Within rev-vdW-DF2, a sheet of SnZrS₄ (P2/m, #10) (2 layers thick) is found to have an ionisation energy of 6.7 eV.